DFT results

DFT (r2SCAN) gives Sr₂PtAs₂ [Cmc2₁] an elastic shear modulus of 27 GPa and a Young's modulus of 71 GPa.
DFT (r2SCAN) gives the (1 1 1) surface plane of elpasolite-type (NH₄)₂NaAlF₆ an ionization energy of 6.74 eV.
DFT (r2SCAN) predicts that the (0 1 0) surface plane of Ti₈CN₃ [Cmmm] has a r2SCAN-calculated energy of nondissociative adsorption of NH₃ of -1.19 eV.
DFT (r2SCAN) predicts that Sc₄S₃ [Cmmm] has a net magnetization of 0.00 Bohr magnetons per atom.
r2SCAN+rVV10 predicts that TiGe₈As₇Te₂₀ [P1] (remark: the magnetic order is undecided) has a maximum local moment m_max of 0.85 Bohr magnetons, a J_s of 0.01 T and an energetic preference for ferromagnetism over the lowest-lying alternative ordering of 0.0 meV per magnetic atom.
r2SCAN+rVV10 gives Rh3TlPbS2 [R-3m] a ΔE_f of -0.48 eV/atom.
BEEF-vdW gives TbAuGa₂ [Cmcm] (compare: mixture) an E_f (BEEF-vdW) of -0.614 eV/atom, a Bayesian error estimate for the energy of formation (BEEF-vdW) of 0.117 eV/atom, a spread in the energy relative to the mixture of competing phases of 13 meV/atom and a share of ensemble functionals that energetically favor it over the mixture of competing phases of 93 %.
DFT (r2SCAN) gives interstitial H in IrZn15 [P-6m2] a binding energy (BE) of one additional H atom of -0.72 eV and a partial atomic volume of a single added H atom of 5.7 Å^3.
DFT (r2SCAN) gives ScTaN₂ [P6₃/mmc] an elongation of the equilibrium crystal shape of 1.2, a flatness of the equilibrium crystal shape of 1, a relative area of the most exposed facet family in the Wulff construction of 37.1 %, a weighted surface energy of the Wulff shape of 2.57 J m⁻², a nanoparticle formation energy (size 5 nm) of -1.650 eV/atom and an equilibrium crystal shape (ECS) sphericity Ψ of 0.95.
DFT (r2SCAN) gives Hf₂Co₃Ni₄ [C2/m] a net magnetization of 0.00 Bohr magnetons per atom.
r2SCAN+U gives Ca₂MoO₄ [Pbca] a maximum local moment m_max of 1.06 Bohr magnetons, a J_s of 0.00 T and an energetic preference for ferromagnetism over the lowest-lying alternative ordering of -43 meV per magnetic atom.
QSGW with the vertex predicts that SrBi₂O₆ [P3̄1m] has a vertex-corrected QSGW band gap of 3.89 eV and a vertex-corrected QSGW direct band gap of 4.06 eV. In experiments on SrBi2O6 (P-31m), the optical gap is 2.0 eV (diffuse reflectance).
r2SCAN+rVV10 gives the (10-12) surface of MgHg4O5 [P3m1] (remark: perhaps lowered by a distortion) a surface energy σ of 0.84 J m⁻².
hybrid DFT (HSE06) gives ZnGa₂SnN₄ [I4̄2m] a calculated minimum direct energy gap of 1.90 eV.
r2SCAN+rVV10 gives Nb₂Te [C2/m] a ΔE_f of -0.34 eV/atom.
r2SCAN+rVV10 gives PdGeSb [P2₁3] a net magnetization of 0.00 Bohr magnetons per atom.
DFT (r2SCAN) predicts that ThZrRe4 [P-3m1] (no spin) has a volume per atom of 18.5 A^3/atom.
G₀W₀@r2SCAN (with r2SCAN's spin-orbit coupling added) predicts that CsAg₃Te₂ [C2/m] has a calculated lowest direct energy gap at the G0W0 level including spin–orbit interaction of 1.14 eV and a calculated offset of the smallest direct gap above the band gap in G0W0 with SOC of 0.00 eV.
DFT (r2SCAN) gives Cs₈K₈Pb₁₅OsCl₄₈ [P1] a calculated VBM–CBM gap of 1.25 eV.
DFT (r2SCAN) gives Mn₁₂Ge₄N₃ [P4/m] a bulk modulus K of 84 GPa.
DFT (r2SCAN) gives Cu₆₃Sb [Fm3̄m] a bulk modulus K of 159 GPa.
DFT (r2SCAN) predicts that the (1 0 1) surface plane of Hf₄N₃ [C2/m] has a surface energy σ of 1.74 J m⁻².
r2SCAN+U gives Sr15Cu8Ir8VO48 [P1] a mass density of 6.97 g/cc and a decomposition energy (negative if stable) of 55 meV/atom.
r2SCAN+U gives Sr13Mn8O30 [P-1] a ΔE_f of -2.59 eV/atom.
DFT (r2SCAN) predicts that the neutral point defect V_O in inverse spinel magnesium indium oxide [Imma] (oxygen-rich environment) has a formation energy E_f of 4.12 eV.
r2SCAN+rVV10 gives the (011̄1) surface plane of Na₂Ba₂Mg₁₅ [R3̄m] a surface energy σ of 0.73 J m⁻².
hybrid DFT (HSE06) gives Sc₂Mo₃O₁₂ (scandium molybdate) [Pbcn] a calculated VBM–CBM gap of 5.22 eV.
r2SCAN+rVV10 gives Zn2Sn2Sb3As [C2] (remark: without spin-orbit coupling) a calculated VBM–CBM gap of 0.14 eV.
DFT (r2SCAN) gives ThCu₄Zn₂ [I4/mmm] a net magnetization of 0.00 Bohr magnetons per atom.
DFT (PBEsol) gives La2Cu2In [P4/mbm] a ΔE_f of -0.32 eV/atom.
r2SCAN+rVV10 gives CdMoN2 [P63mc] a mass density of 8.31 g/cc, a decomposition energy (negative if stable) of 123 meV/atom, a cohesion energy of 4.48 eV/atom and an electronic density of states at the Fermi level N(E_F) of 0.13 per eV per atom.
DFT (r2SCAN) gives B27-titanium monoboride a DFT-r2SCAN CO adsorption energy of -3.863 eV.